First-principles data

At the optB88-vdW level, inverse spinel Fe2MgO4 (space group Imma) (remark: the same as without the splitting, since it is a metal in optB88-vdW) shows a highest phonon at Γ with LO-TO splitting of 617 cm⁻¹.

At the DFT-PBE level, the barium manganese oxide BaMnO3 (space group P6_3mc) shows a highest phonon at Γ with LO-TO splitting of 653 cm⁻¹.

According to r²SCAN0, monazite-type VLaO4 has a highest phonon at Γ with LO-TO splitting of 990 cm⁻¹.

At the r²SCAN+rVV10 level, tetragonal Na3SbS4 (space group P-42_1c) shows a highest phonon at Γ with LO-TO splitting of 404 cm⁻¹.

At the DFT (LDA) level, SiP2O7 (space group Pa-3) shows a highest phonon at Γ with LO-TO splitting of 1355 cm⁻¹.

According to HSE06+D3, cubic SrCl2 has a highest phonon at Γ with LO-TO splitting of 235 cm⁻¹ and a LO phonon at Γ of 235 cm⁻¹. As measured, SrCl2 (Fm-3m) has a zone-centre LO phonon of 228 cm⁻¹ (fluorite, single crystal, infrared).

At the r²SCANh level, β-Cs2SO4 shows a highest phonon at Γ with LO-TO splitting of 1175 cm⁻¹.

According to r²SCAN+D4, scheelite-type MoBaO4 has a highest phonon at Γ with LO-TO splitting of 915 cm⁻¹.

According to AM05, Ta4AlC3 (space group P63/mmc) (remark: the same as without the splitting, since it is a metal in AM05) has a highest phonon at Γ with LO-TO splitting of 696 cm⁻¹.

At the PBE+D3 level, monteponite (CdO) (remark: the same as without the splitting, since it is a metal in PBE+D3) shows a highest phonon at Γ with LO-TO splitting of 249 cm⁻¹. In the lab, it shows a zone-centre LO phonon of 527 cm⁻¹ (cubic).

At the HSE06+D3 level, orthoferrite FeYO3 shows a highest phonon at Γ with LO-TO splitting of 686 cm⁻¹.

At the DFT (LDA) level, zincblende GaP shows a highest phonon at Γ with LO-TO splitting of 395 cm⁻¹ and a LO phonon at Γ of 395 cm⁻¹. Experiment gives it a zone-centre LO phonon of 50.1 meV (300 K).